DFT results

r2SCAN gives Sc3Zr [Pmmn, orthorhombic] an elastic constant C11 of 106 GPa, an elastic constant C12 of 40.2 GPa, an elastic constant C13 of 40.2 GPa, an elastic constant C22 of 116 GPa, an elastic constant C23 of 43.7 GPa and an elastic constant C33 of 114 GPa.